Calculated properties

With r²SCAN, we obtain for manganese substituted for scandium at the coincidence interface of Al₃Sc(111) and oxygen-terminated alpha-quartz SiO₂(0001) (on the highest-compression Sc site, 1 solute per 0.87 nm², 3:4 surface-cell ratio, 30° in-plane rotation, SiO₂ under 1.7% and 1.7% strain) (remark: not checked against measurements; an idealized interface, with no sites tried inside the SiO2; the partner has distorted; a lower structure may exist; the solute relaxes over 1 Å off that site) a segregation energy from a substitutional site in bulk Al3Sc (negative if bound) of -0.05 eV. Calculations on S substituting for Al at the metastable form of the coincidence interface of Al3Sc(111) with N-terminated wurtzite AlN(000-1) (substituting for Al 3.3 Å from the interface plane, one solute atom per 1.16 nm², matched at 4:13 surface cells, rotated by 13.9°, AlN strained by 3.2% and 3.2%) with r²SCAN (remark: not checked against measurements; an idealized interface, with no sites tried inside the AlN; the clean interface may be only metastable; the solute relaxes over 1 Å off that site) yield a segregation energy from a substitutional site in bulk Al3Sc (negative if bound) of -1.67 eV.